Computed values

Calculations on Lu1 Se4 Ta1 (space group P2/c, monoclinic) (under an applied pressure of 0.5 GPa) with HSE12s yield a theoretical band gap of 1.12 eV.

With vdW-DF3-opt1, we obtain for Tl2WBr6 (space group Fm-3m) (-3% biaxial strain in the (111) plane) a theoretical band gap of 0.00 eV.

With GW (G0W0 from r2SCAN), we obtain for Cl4 Os1 (space group Cmmm, orthorhombic) a theoretical band gap of 2.31 eV.

Calculations on ordered Cd0.5Zn0.5Te (space group P-4m2, tetragonal) (+2% axial strain in the [110] direction) with HSEsol yield a theoretical band gap of 1.53 eV.